Calculated properties

crystal  symmetry  system  functional  remark  result
BeO  P6₃mc, no. 186  wurtzite structure, in tension along [10-10], other stresses relaxed  r²SCAN  -  stiffness of the softest long-wavelength acoustic wave (at 12.5% tensile strain) 80.6 GPa
cleavage of the Sn–O bond in the tin-oxo resist model cluster Sn(CH₃)₂(OH)-OSn(OH)₂CH₃ by aqueous HF  -  3 further explicit waters, etchant at 1 mol/L, a path on which the metal first binds the new group  PBE0-D3(BJ)/SMD//B3LYP-D4  this method missed its lab check; the metal has fewer neighbors than in many solids, so may react far more easily than its film; the metal may hold too few waters; ωB97M-V's barriers on metals are below measured ones; forms with a further bridge, which can be much lower, were left out  Gibbs energy barrier at 25 °C (largest rise from the reactants or any minimum reached first) 30.0 kJ/mol; log10 of the Eyring rate per bond in s⁻¹ (25 °C, 1 mol/L of etchant) 7.5
otherwise H-covered Si(001)-2×1  -  reaction SiCl4(g) → SiCl3* + Cl* (dissociative adsorption) at neighbouring atoms of two dimers in one row (bare Si and bare Si), 2.36 nm² cell  transition-state theory on HSE06-D3(BJ)//r2SCAN+rVV10  r2SCAN+rVV10 missed its lab check on barriers  log10 of the rate constant of crossing the barrier in s⁻¹ (from the adsorbed state, 800 °C) 10.2; log10 of the rate constant of crossing the barrier in s⁻¹ (from the adsorbed state, 1000 °C) 10.6
amorphous In-Ga-Zn oxide (In:Ga:Zn = 1:1:2)  -  O atom (bonded to 4 Zn; 3.65 Å from the defect) at an O vacancy (charge +2; the missing O was bonded to 4 Zn; nearest metals Zn at 1.9 Å, Zn at 2.2 Å, Zn at 2.4 Å, Zn at 2.7 Å and Zn at 2.9 Å)  r²SCAN  not checked against measurements; a learned potential made the glass; without the cell's charged background, about 0.2 eV higher per unit of positive charge; with the core hole its sign may differ  initial-state O 1s binding-energy shift (relative to its element's mean in the defect-free film) 0.32 eV; initial-state O 1s binding-energy shift (relative to the same atom without the defect) 0.56 eV
amorphous In-Ga-Zn oxide (In:Ga:Zn = 4:1:1)  -  In atom (bonded to 6 O at 2.13 to 2.30 Å), defect-free, quenched sample 7  LAK on r2SCAN geometries  such values missed their lab check, which had only other elements; a learned potential made the glass  quadrupole coupling C_Q of ¹¹⁵In 140 MHz
alpha-quartz SiO₂  P3₂21, no. 154  complex formed by Si-site C and F in an interstitial position (C_Si–Fᵢ), net spin 1 μB at charge -2 and 0 μB at charge -3  HSE06  it has rearranged away from the named sites; the pair isn't bound at some charges; an unsure charge correction; such values missed their lab check  relaxation energy (charge -2, from the geometry of charge -3) 3.33 eV
gaseous AlH2(nPr)  -  name: dihydrido(propyl)aluminium  binary-encounter-Bethe (BEB) theory on G0W0 levels//ωB97X-D3(BJ)  not checked against measurements  total electron-impact ionization cross section at 12 eV 0.429 Å²; total electron-impact ionization cross section at 15 eV 2.04 Å²; total electron-impact ionization cross section at 20 eV 5.32 Å²; total electron-impact ionization cross section at 30 eV 9.68 Å²; total electron-impact ionization cross section at 50 eV 12.7 Å²; total electron-impact ionization cross section at 70 eV 13.1 Å²
bare GaAs(110)  -  surface Ga atom (bonded to 3 As, and to O of the adsorbate; 0.5 Å below the adsorbate-free surface's top heavy atom) beside intact adsorbed H2O, coverage 0.74 per nm²  r2SCAN on r2SCAN+rVV10 geometries  -  Bader charge of Ga (ground state) 0.84 e; Bader charge of Ga (with the core hole, counting its charge) 0.80 e
amorphous Ga-Zn oxide (Ga:Zn = 1:2)  -  O atom (neighbours Zn at 1.80 Å (which has 3 O), Ga at 1.89 Å (4 O), Zn at 1.99 Å (5 O), Zn at 2.16 Å (4 O); 3.59 Å from the defect) at an O vacancy (charge +2; the missing O was bonded to 1 Ga and 3 Zn; nearest metals Zn at 2.5 Å, Zn at 2.7 Å, Zn at 2.8 Å, Zn at 2.9 Å and Ga at 3.0 Å)  LAK with a full core hole on r2SCAN geometries  such values missed their lab check; a learned potential made the glass; includes a lasting rearrangement of the glass  shift of the onset of the O K-edge absorption (relative to the same atom without the defect) -0.09 eV; shift of the centroid of the O K-edge absorption (relative to the same atom without the defect) 0.10 eV
WS₂ (5 ML, layer sequence AbA CaC AbA CaC AbA)  -  sites lettered from the bottom, anions in capitals  rev-vdW-DF2  not checked against measurements; this method probably binds layers somewhat too strongly  interlayer binding energy (per interface) 22.54 meV/Å²
alpha-Al₂O₃  -  complex formed by O-site Cl and Al-site Hf (Cl_O–Hf_Al), in its lowest form at each charge  r²SCAN  the pair may not be bound; not checked against measurements  transition level above valence band (+2/+1) 5.26 eV; pressure coefficient of the transition level's height above the valence band (+2/+1) 3 meV/GPa; pressure coefficient of the transition level's depth below the conduction band (+2/+1) 46 meV/GPa
pristine Ti(0001) surface  -  reaction CoCp(CO)2 → Co(C5H5)(CO)* + CO* (dissociative adsorption), 1.19 nm² cell  RPBE//r2SCAN+rVV10  not checked against measurements; its electronic state is in doubt; may bind too weakly, as it quenches the slab's magnetism in r2SCAN+rVV10; r2SCAN+rVV10's magnetism here may be an artefact  adsorption energy before reaction (negative if bound) -4.98 eV